## Hf2ZrS4Se2 (P-3m1)
SevenNet-0+D3(BJ) (machine-learned potential) results
C44: 12.23 GPa
Poisson's ratio (Voigt–Reuss–Hill average): 0.261

## Ti5MoRu4 (P4/mmm)
MACE-MPA-0 (machine-learned potential) results
C44: 67.68 GPa
Poisson's ratio (Voigt–Reuss–Hill average): 0.313
polycrystalline longitudinal sound velocity: 6.288 km s⁻¹
polycrystalline transverse sound velocity: 3.278 km s⁻¹
Debye temperature from elastic constants: 444.6 K